Calculated properties

- In-Ga-Zn oxide (amorphous, 1:3:2 metal atomic ratio), Ga atom (bonded to 4 O at 1.83 to 1.91 Å), defect-free quenched configuration #6: HSE06 on r2SCAN geometries (remark: such values missed their lab check; a learned potential made the glass) nuclear quadrupole coupling constant C_Q of ⁷¹Ga 21.0 MHz
- hydroxyl-terminated α-Al₂O₃(0001), 15.3 bridging OH per nm², reaction O-AlEt2* + O3 → O-AlEt(OOOEt)* (oxidant's insertion; following O-H* + AlEt3 → O-AlEt2* + C2H6; the grafted Al is bonded to one O and one OH of the surface), 1.37 nm² supercell: rev-vdW-DF2//r2SCAN+rVV10 (remark: not checked against measurements; an electron probably moves on adsorption; the surface has already gained unpaired spins) E_ads of the unreacted molecule (negative = bound) -1.32 eV
- AlFI₂* → AlFI* + I* on the Al-terminated D0₂₃ ZrAl₃(110) surface: RPBE//rev-vdW-DF2 activation barrier relative to the adsorbed reactant 0.08 eV, transition-state energy relative to the gas-phase reactant -1.64 eV
- bare β-Si3N4(10-10), surface N atom (bonded to 3 Si; 2.0 Å below the adsorbate-free surface's top heavy atom) beside reacted acetylacetone (enol) (split into C5H7O2 (on Si) and H (on N)), coverage 0.76 per nm²: r2SCAN ΔSCF on r2SCAN+rVV10 geometries (remark: its lab check passed, but had no case like this; other products may be lower) N 1s binding energy (referenced to the vacuum level of the adsorbate-free surface, calibrated to one measured line) 403.11 eV, N 1s BE shift from the substrate signal -0.40 eV, initial-state contribution to the N 1s core-level shift relative to the substrate peak -0.40 eV, final-state contribution to the N 1s core-level shift relative to the substrate peak 0.00 eV